Compound  Space group  Theory  Electronic dielectric permittivity εel (r2SCAN meta-GGA)
Ag2HgSiTeSe3  #1  DFT-r2SCAN  8.73
K2CuVSe4  #70  DFT-r2SCAN  5.44